First-principles data

formula & symmetry & method & computed energy gap [eV] \\
\hline
K$_{6}$CdAs$_{2}$Se & #166 & G0W0 with spin-orbit coupling & 2.0 \\
Fe$_{2}$CoB & #62 & r²SCAN & 0.0 \\